{"compound": "Sc3CuS3Se2", "space_group": "No. 189", "method": "MACE-MPA-0 (machine-learned potential)", "arithmetic mean of the Voigt and Reuss shear moduli [GPa]": 8.37, "isotropic Young's modulus in the Voigt–Reuss–Hill (VRH) scheme [GPa]": 23.57, "elastic tensor component C11 [GPa]": 67.96, "elastic tensor component C12 [GPa]": 49.95, "elastic tensor component C13 [GPa]": 31.26, "elastic tensor component C33 [GPa]": 46.57}
{"compound": "ZrPtSi", "space_group": "F-43m", "system": "(110) surface, 6.5 Å film", "method": "DFT-LDA", "remark": "doubtful: it includes the strain energy of another functional's geometry", "surface energy [J/m²]": 2.4}
{"compound": "SnSb2Te4", "space_group": "No. 166", "system": "sheet, 2 monolayers", "method": "HSEsol", "electron affinity [eV]": 4.4}
{"compound": "Ga3PBi2", "space_group": "Imm2", "system": "(100) surface, 4.2 Å film", "method": "GGA-PBEsol", "ionisation energy [eV]": 4.7}